Calculated properties

crystal  case  functional  remark  result
gas-phase reaction Al(CH3CH(CH2)CH3)I2 → AlHI2 + CH3C(CH2)CH3  -  ωB97M-V//PBE0-D3(BJ)  this method missed its lab check  reaction enthalpy at 298 K 116.7 kJ/mol
the gas-phase oxidative addition Rh(acac)(CO) + H2O → RhH(acac)(OH)(CO)  acac: acetylacetonate  PW6B95-D3(BJ)//ωB97X-D3(BJ)  the same calculation in ωB97M-V missed its lab check on transition metals' reaction enthalpies  reaction enthalpy at 298 K -18.2 kJ/mol
gas-phase ligand exchange Rh(CH2CHCHCH2)Cp + Al(CH3)3 → Rh(CH2CHCHCH2)(CH3) + Al(CH3)2Cp  -  PW6B95-D3(BJ)//ωB97X-D3(BJ)  not checked against measurements  reaction enthalpy at 298 K 177.8 kJ/mol
gas-phase conversion of BBr₃ to BBr₂OCH₃ via protonolysis by CH₃OH with release of HBr  -  ωB97M-V//ωB97X-D3(BJ)  -  reaction enthalpy at 298 K -83.9 kJ/mol; Gibbs energy of reaction at 100 °C and 1 bar -80.9 kJ/mol; Gibbs energy of reaction at 200 °C and 1 bar -80.0 kJ/mol; Gibbs energy of reaction at 300 °C and 1 bar -79.3 kJ/mol; Gibbs energy of reaction at 400 °C and 1 bar -78.5 kJ/mol
the gas-phase protolysis Cu(acac)2 + HCOOH → Cu(HCOO)(acac) + Hacac  Hacac: acetylacetone (enol), acac: acetylacetonate  ωB97M-V//ωB97X-D3(BJ)  this method missed its lab check on transition metals' reaction enthalpies  reaction enthalpy at 298 K 20.0 kJ/mol; Gibbs energy of reaction at 100 °C and 1 bar 13.8 kJ/mol; Gibbs energy of reaction at 200 °C and 1 bar 11.9 kJ/mol; Gibbs energy of reaction at 300 °C and 1 bar 9.8 kJ/mol; Gibbs energy of reaction at 400 °C and 1 bar 7.8 kJ/mol
gas-phase reaction InMe2(dmp) + HF → InMe2F + NMe2Pr  dmp: 3-dimethylaminopropyl  PBE0-D3(BJ)  not checked against measurements  reaction enthalpy at 298 K -47.3 kJ/mol; reaction entropy at 298 K and 1 bar 64 J/(mol K)
gas-phase reaction HfCl3 → HfCl2 + Cl  -  optB88-vdW//PBE0-D3(BJ)  not checked against measurements  reaction enthalpy at 298 K 499.8 kJ/mol
gas-phase reaction InEt2(hmds) + NH3 → InEt(NH2)(hmds) + C2H6  hmds: bis(trimethylsilyl)amido  ωB97M-V//PBE0-D3(BJ)  not checked against measurements  reaction enthalpy at 298 K -36.9 kJ/mol; Gibbs energy of reaction at 298 K and 1 bar -39 kJ/mol; Gibbs energy of reaction at 500 K and 1 bar -42 kJ/mol; Gibbs energy of reaction at 700 K and 1 bar -45 kJ/mol
gas-phase reaction CH3CH(CH3)OH → CH3C(CH3)OH + H  -  r2SCAN-D4//PBE0-D3(BJ)  not checked against measurements  reaction enthalpy at 298 K 364.9 kJ/mol
the gas-phase reaction Al(CH3CH(CH3)O)(CH3)2 + Si(OCH3)(OSiH3)3 → Al(OSi(OSiH3)3)(CH3CH(CH3)O)(CH3) + C2H6  second reactant: a molecular model of a methoxy group; surface modeled: silica  PW6B95-D3(BJ)//ωB97X-D3(BJ)  not checked against measurements; the new group bends back onto the metal, which a surface may not allow  reaction enthalpy at 298 K -230.1 kJ/mol
gas-phase reaction CH3CHNH → CH3CN + H2  -  optB88-vdW//PBE0-D3(BJ)  not checked against measurements  reaction enthalpy at 298 K 32.9 kJ/mol
gas-phase reaction CH3CH(CH3)NCHCHO → CH3CHNCHCHO + CH3  -  rev-vdW-DF2//PBE0-D3(BJ)  -  reaction enthalpy at 298 K 273.2 kJ/mol